Simulation summary

[HSE06+D3] In8Se5S3 (space group Cm): average distance from S to its 3 nearest neighbors = 2.531 Å, average distance from Se to its 3 nearest neighbors = 2.633 Å
[HSE06] Fe4Sb4SeS3 (space group P1): average distance from S to its 3 nearest neighbors = 2.231 Å
[r²SCAN+rVV10] MoPt2SeS4Te (space group P1): average distance from S to its 3 nearest neighbors = 2.414 Å
[r²SCAN+D3(BJ)] Cu2VSeS3 (space group Cm): average distance from S to its 3 nearest neighbors = 2.225 Å, average distance from Se to its 3 nearest neighbors = 2.363 Å
[r²SCAN+D3(BJ)] ZrW2MoSe7S (space group Pm): average distance from S to its 3 nearest neighbors = 2.428 Å, average distance from Se to its 3 nearest neighbors = 2.576 Å
[PBEsol] In4Te3S (space group Pm): average distance from S to its 3 nearest neighbors = 2.615 Å, average distance from Te to its 3 nearest neighbors = 2.945 Å
[r2SCAN] Mo3PtSe3STe4 (space group Cm): average distance from S to its 3 nearest neighbors = 2.391 Å, average distance from Se to its 3 nearest neighbors = 2.501 Å
[r²SCAN+D3(BJ)] Mo3VS2Se6 (space group Pm): average distance from S to its 3 nearest neighbors = 2.415 Å
[HSE06+D3] In3Al3S2Te4 (space group Cm): average distance from S to its 3 nearest neighbors = 2.446 Å
[r²SCAN+D3(BJ)] Sn6Se11S (space group Cm): average distance from S to its 3 nearest neighbors = 2.610 Å, average distance from Se to its 3 nearest neighbors = 2.709 Å
[r²SCAN+D3(BJ)] ZrSn2S2Se4 (space group Cm): average distance from S to its 3 nearest neighbors = 2.594 Å
[r²SCAN+D3(BJ)] NbSn2TeS3Se2 (space group Cm): average distance from S to its 3 nearest neighbors = 2.563 Å, average distance from Te to its 3 nearest neighbors = 2.887 Å
[r²SCAN+D3(BJ)] AlTaSe3S (space group C2/m): average distance from S to its 3 nearest neighbors = 2.413 Å, average distance from Se to its 3 nearest neighbors = 2.572 Å
[PBEsol] Sb2Te2SeS (space group P-1): average distance from S to its 3 nearest neighbors = 2.672 Å
[r2SCAN] BaCu2InSeS3 (space group Cm): average distance from S to its 3 nearest neighbors = 2.432 Å, average distance from Se to its 3 nearest neighbors = 2.541 Å
[PBEsol] Sb4Te4SeS3 (space group P1): average distance from S to its 3 nearest neighbors = 2.672 Å